Computed values

Within DFT-PBEsol, wurtzite AlN with Ca on 16.7% of the cation sites and Zr on 16.7% of the cation sites ((0001) film at 0% biaxial strain, one quasi-random Al32Ca8Zr8N48 cell) (remark: not checked against measurements) is found to have a lattice constant a of 3.310 Å and a lattice constant c of 5.136 Å.

Pca2₁ Hf0.5Zr0.5O2 ((111) film, +1% epitaxial strain, one Hf16Zr16O64 SQS supercell) was studied in r2SCAN+rVV10 (remark: not checked against measurements), where its lattice constant a equals 5.274 Å, its lattice constant b equals 5.061 Å and its lattice constant c equals 5.080 Å.

Within DFT (LDA), NaCl-type MgO ((001) film at 0% biaxial strain, space group Fm-3m, pseudocubic axes a ≤ b) (remark: not checked against measurements) is found to have a lattice constant a of 4.162 Å, a lattice constant b of 4.162 Å, a lattice constant c of 4.162 Å and a volume per formula unit of 18.02 Å³.

HfO2 (polar orthorhombic Pca2₁) doped with In on 18.8% of the cation sublattice and charge-balanced by vacancies on 4.69% of O sites (unstressed, disorder represented by a single Hf26In6O61 quasirandom cell) was studied in r2SCAN+rVV10 (remark: not checked against measurements), where its lattice constant a equals 5.199 Å, its lattice constant b equals 5.059 Å and its lattice constant c equals 5.090 Å.

Within r2SCAN+rVV10, polar Pca2₁ HfO2 with anion-site N at 9.38% and charge-compensating O vacancies at 4.69% of the O sites (fully relaxed Hf32O55N6 supercell) (remark: not checked against measurements) is found to have a lattice constant a of 5.206 Å, a lattice constant b of 5.028 Å and a lattice constant c of 5.086 Å.

Within r2SCAN+rVV10, ZrO2 (polar orthorhombic Pca2₁) doped with Tb on 6.25% of the cation sublattice and charge-balanced by vacancies on 1.56% of O sites (unstressed, disorder represented by a single Zr30Tb2O63 quasirandom cell) (remark: not checked against measurements) is found to have a lattice constant a of 5.275 Å, a lattice constant b of 5.086 Å and a lattice constant c of 5.122 Å.

Within DFT (r2SCAN), wurtzite AlN doped with 4.17% Y on the cation sites (unstressed, disorder represented by a single Al46Y2N48 quasirandom cell) (remark: not checked against measurements) is found to have a lattice constant a of 3.137 Å and a lattice constant c of 5.010 Å.

polar orthorhombic (Pca21) HfO2 with Ce on 6.25% of the cation sites ((001) film at -2% biaxial strain, one quasi-random Hf30Ce2O64 cell) was studied in r2SCAN+rVV10 (remark: not checked against measurements), where its lattice constant a equals 5.147 Å, its lattice constant b equals 4.945 Å and its lattice constant c equals 5.143 Å.